First-principles data

Calculations on BaAcSiO3N in Pnma with SCAN yield a theoretical band gap of 3.36 eV.
Calculations on monoclinic PbGe₇O₁₆ in No. 5 (no spin) with HSE06 yield a ΔEf of -1.52 eV per atom.
Calculations on the (001) surface of CsPt5Ga8 in P4/mbm with RPBE yield an electron work function of 1.53 eV.
Calculations on the trigonal Cu₃Pt₅Li (0001) surface in No. 162 with r²SCAN yield a surface formation energy of 1.52 J/m2.
With r²SCAN, we obtain for trigonal AlMgNaB₂₆C₆N₂₀ in No. 143 a density of 2.15 g/cm^3, a ΔE vs. competing phases of 94 meV per atom and a cohesive energy of 6.58 eV per atom.
Calculations on rhombohedral VMn₃S₄ in No. 166 with r²SCAN+rVV10 yield a rigidity modulus of 51 GPa and an E of 129 GPa.
With r²SCAN, we obtain for triclinic barium metaniobate (BaNb₂O₆) in No. 2 a ΔEf of -3.08 eV per atom.
With r²SCAN, we obtain for the monoclinic AgTa₅ (001) surface in No. 12 an electron work function of 4.31 eV.